DFT results

LiMnPO4 (Pnma), element: Li, share: 35 by HSE06 -> mean voltage for removing all the Li, by HSE06 with that share of exact exchange 3.93 V